First-principles data

| compound | system | functional | density of states within about 0.2 eV of the Fermi level [states/eV per atom] |
|---|---|---|---|
| BaPt₂Ga₂ | film, in (100) orientation,, ~9 Å thick, outermost Ga replaced by Al | hybrid DFT (HSE06) | 0.394 |